DFT results

MoAu3Te4 in P-43m was studied in BLYP, where its calculated band gap equals 0.00 eV. Within PBEsol, NaCl-type SrO (+3% equibiaxial strain in (110), other strain components zero) is found to have a calculated band gap of 3.17 eV. Experimentally, unstrained SrO (Fm-3m) has a band gap of 6.0 eV.